Simulation summary

r²SCAN run on GdIr6B3 (P-6) finished: net magnetic moment μ = 0.71 μB/atom
r²SCAN run on MoNbO₅ (P1̄, triclinic) finished: net magnetic moment μ = 0.00 μB/atom
PBEsol+U+V run on inverse spinel Fe₂NiO₄ (Imma, orthorhombic), element: Fe finished: mean Hubbard parameter U from linear-response calculations = 6.12 eV, linear-response inter-site V averaged over the ligands = 1.10 eV, d-state share of the valence band edge calculated with PBEsol+U+V = 14 %
GGA-PBE run on C₄MoW₃ (P6̄m2, hexagonal) finished: bulk elastic modulus = 376 GPa